Formula; Space group; Method; Result
Hf4 Sc1 Zn5; No. 123; r²SCAN; "3d-projected local density of states at the Fermi level per eV per scandium atom 1.02; 5d-projected local density of states at the Fermi level per eV per hafnium atom 0.71; 3d-projected local density of states at the Fermi level per eV per zinc atom 0.013"
Pd3Pt2Zn; Cmmm; r²SCAN; "4d-projected local density of states at the Fermi level per eV per palladium atom 0.90; 5d-projected local density of states at the Fermi level per eV per platinum atom 0.99; 3d-projected local density of states at the Fermi level per eV per zinc atom 0.009"
In1 Pa1 Pd6; No. 123; r²SCAN; "6d-projected local density of states at the Fermi level per eV per protactinium atom 0.10; 5f-projected local density of states at the Fermi level per eV per protactinium atom 0.35; 4d-projected local density of states at the Fermi level per eV per palladium atom 0.041; 5s-projected local density of states at the Fermi level per eV per indium atom 0.023; 5p-projected local density of states at the Fermi level per eV per indium atom 0.27"
Bi1 Mg4 Sn1; No. 12; r²SCAN; "5s-projected local density of states at the Fermi level per eV per tin atom 0.035; 5p-projected local density of states at the Fermi level per eV per tin atom 0.13; 6s-projected local density of states at the Fermi level per eV per bismuth atom 0.058; 6p-projected local density of states at the Fermi level per eV per bismuth atom 0.12"
Zr5Ta; Cm; r²SCAN; "4d-projected local density of states at the Fermi level per eV per zirconium atom 0.81; 5d-projected local density of states at the Fermi level per eV per tantalum atom 0.97"
Ga2 In3 Ni4; No. 12; r²SCAN; "3d-projected local density of states at the Fermi level per eV per nickel atom 0.43; 5s-projected local density of states at the Fermi level per eV per indium atom 0.047; 5p-projected local density of states at the Fermi level per eV per indium atom 0.29; 4s-projected local density of states at the Fermi level per eV per gallium atom 0.074; 4p-projected local density of states at the Fermi level per eV per gallium atom 0.20"
Al2 Au1 Co1 Ir2 Ti2; No. 115; r²SCAN; "3d-projected local density of states at the Fermi level per eV per titanium atom 0.89; 3d-projected local density of states at the Fermi level per eV per cobalt atom 0.31; 5d-projected local density of states at the Fermi level per eV per iridium atom 0.43; 5d-projected local density of states at the Fermi level per eV per gold atom 0.25; 3p-projected local density of states at the Fermi level per eV per aluminum atom 0.29"
Bi1 La4 Si1 Te2; No. 10; r2SCAN+rVV10; 5p-projected local density of states at the Fermi level per eV per tellurium atom 0.053
Ge3 Ru3 Sc2 Zr1; No. 38; r²SCAN; "3d-projected local density of states at the Fermi level per eV per scandium atom 0.34; 4d-projected local density of states at the Fermi level per eV per zirconium atom 0.50; 4d-projected local density of states at the Fermi level per eV per ruthenium atom 0.51; 4s-projected local density of states at the Fermi level per eV per germanium atom 0.017; 4p-projected local density of states at the Fermi level per eV per germanium atom 0.16"
ScPd4Sn; C2/m; r²SCAN; "3d-projected local density of states at the Fermi level per eV per scandium atom 0.42; 4d-projected local density of states at the Fermi level per eV per palladium atom 0.24; 5s-projected local density of states at the Fermi level per eV per tin atom 0.095; 5p-projected local density of states at the Fermi level per eV per tin atom 0.54"
Nb2GaC; R3m; r²SCAN; "4d-projected local density of states at the Fermi level per eV per niobium atom 0.72; 4s-projected local density of states at the Fermi level per eV per gallium atom 0.006; 4p-projected local density of states at the Fermi level per eV per gallium atom 0.11; 2p-projected local density of states at the Fermi level per eV per carbon atom 0.060"
Al1 Pd2 Sc3; No. 123; r²SCAN; "3d-projected local density of states at the Fermi level per eV per scandium atom 0.78; 4d-projected local density of states at the Fermi level per eV per palladium atom 0.28; 3p-projected local density of states at the Fermi level per eV per aluminum atom 0.44"
Al4 Y3; No. 63; r²SCAN; "4d-projected local density of states at the Fermi level per eV per yttrium atom 1.03; 3p-projected local density of states at the Fermi level per eV per aluminum atom 0.35"
Ga4 La3 Pt4; No. 71; r²SCAN; "5d-projected local density of states at the Fermi level per eV per lanthanum atom 0.70; 4f-projected local density of states at the Fermi level per eV per lanthanum atom 0.082; 5d-projected local density of states at the Fermi level per eV per platinum atom 0.15; 4s-projected local density of states at the Fermi level per eV per gallium atom 0.037; 4p-projected local density of states at the Fermi level per eV per gallium atom 0.36"
B3 Ir4 Mg1; No. 47; r²SCAN; "5d-projected local density of states at the Fermi level per eV per iridium atom 0.37; 2p-projected local density of states at the Fermi level per eV per boron atom 0.10"
Au2 Br6 Pu1; No. 15; r2SCAN+rVV10; "5d-projected local density of states at the Fermi level per eV per gold atom 0.47; 6d-projected local density of states at the Fermi level per eV per plutonium atom 0.037; 5f-projected local density of states at the Fermi level per eV per plutonium atom 2.62; 4p-projected local density of states at the Fermi level per eV per bromine atom 0.15"
As4 Ba3 Cd2; No. 12; r2SCAN+rVV10; "5d-projected local density of states at the Fermi level per eV per barium atom 0.079; 4d-projected local density of states at the Fermi level per eV per cadmium atom 0.003; 4s-projected local density of states at the Fermi level per eV per arsenic atom 0.008; 4p-projected local density of states at the Fermi level per eV per arsenic atom 0.11"
Ca2NiN2; C2/m; r²SCAN; "3d-projected local density of states at the Fermi level per eV per calcium atom 0.025; 3d-projected local density of states at the Fermi level per eV per nickel atom 0.14; 2p-projected local density of states at the Fermi level per eV per nitrogen atom 0.072"
Cl1 I2 Ru1; No. 38; r2SCAN+rVV10; "4d-projected local density of states at the Fermi level per eV per ruthenium atom 0.24; 5p-projected local density of states at the Fermi level per eV per iodine atom 0.080; 3p-projected local density of states at the Fermi level per eV per chlorine atom 0.046"
As1 Fe1 O1; No. 14; r²SCAN; "3d-projected local density of states at the Fermi level per eV per iron atom 0.36; 4s-projected local density of states at the Fermi level per eV per arsenic atom 0.020; 4p-projected local density of states at the Fermi level per eV per arsenic atom 0.14; 2p-projected local density of states at the Fermi level per eV per oxygen atom 0.075"
Au1 Ga1 Hf1; No. 187; r²SCAN; "5d-projected local density of states at the Fermi level per eV per hafnium atom 0.63; 5d-projected local density of states at the Fermi level per eV per gold atom 0.088; 4s-projected local density of states at the Fermi level per eV per gallium atom 0.007; 4p-projected local density of states at the Fermi level per eV per gallium atom 0.099"
Cd1 F12 Fr2 Zn3; No. 166; r²SCAN; "4d-projected local density of states at the Fermi level per eV per cadmium atom 0.10; 3d-projected local density of states at the Fermi level per eV per zinc atom 0.40; 2p-projected local density of states at the Fermi level per eV per fluorine atom 0.23"
Ag1 Au1 La1 Y1; No. 216; r²SCAN; "5d-projected local density of states at the Fermi level per eV per lanthanum atom 0.84; 4f-projected local density of states at the Fermi level per eV per lanthanum atom 0.10; 4d-projected local density of states at the Fermi level per eV per yttrium atom 0.77; 4d-projected local density of states at the Fermi level per eV per silver atom 0.052; 5d-projected local density of states at the Fermi level per eV per gold atom 0.089"
Bi1 In6 Sn2; No. 15; r²SCAN; "5s-projected local density of states at the Fermi level per eV per indium atom 0.10; 5p-projected local density of states at the Fermi level per eV per indium atom 0.28; 5s-projected local density of states at the Fermi level per eV per tin atom 0.059; 5p-projected local density of states at the Fermi level per eV per tin atom 0.46; 6s-projected local density of states at the Fermi level per eV per bismuth atom 0.036; 6p-projected local density of states at the Fermi level per eV per bismuth atom 0.52"
Ca4 Ir1 Zn3; No. 25; r²SCAN; "3d-projected local density of states at the Fermi level per eV per calcium atom 0.52; 5d-projected local density of states at the Fermi level per eV per iridium atom 0.32; 3d-projected local density of states at the Fermi level per eV per zinc atom 0.007"
Mg3WPd12; P4/mmm; r²SCAN; "5d-projected local density of states at the Fermi level per eV per tungsten atom 0.72; 4d-projected local density of states at the Fermi level per eV per palladium atom 0.66"
Ni3 P2 Zr1; No. 12; r²SCAN; "4d-projected local density of states at the Fermi level per eV per zirconium atom 0.73; 3d-projected local density of states at the Fermi level per eV per nickel atom 0.53; 3p-projected local density of states at the Fermi level per eV per phosphorus atom 0.20"
Mg3 Rh4 Si1; No. 139; r²SCAN; "4d-projected local density of states at the Fermi level per eV per rhodium atom 0.38; 3p-projected local density of states at the Fermi level per eV per silicon atom 0.22"
Cl2 F8 Li1; No. 15; r2SCAN+rVV10; "3p-projected local density of states at the Fermi level per eV per chlorine atom 0.56; 2p-projected local density of states at the Fermi level per eV per fluorine atom 0.19"
Ga7 In1 Mg3; No. 63; r²SCAN; "5s-projected local density of states at the Fermi level per eV per indium atom 0.10; 5p-projected local density of states at the Fermi level per eV per indium atom 0.37; 4s-projected local density of states at the Fermi level per eV per gallium atom 0.073; 4p-projected local density of states at the Fermi level per eV per gallium atom 0.25"
In3 Ni2 Zr3; No. 189; r²SCAN; "4d-projected local density of states at the Fermi level per eV per zirconium atom 0.98; 3d-projected local density of states at the Fermi level per eV per nickel atom 0.57; 5s-projected local density of states at the Fermi level per eV per indium atom 0.027; 5p-projected local density of states at the Fermi level per eV per indium atom 0.21"
LaIr4Se8; R-3m; r²SCAN; "5d-projected local density of states at the Fermi level per eV per lanthanum atom 0.042; 4f-projected local density of states at the Fermi level per eV per lanthanum atom 0.056; 5d-projected local density of states at the Fermi level per eV per iridium atom 0.74; 4p-projected local density of states at the Fermi level per eV per selenium atom 0.46"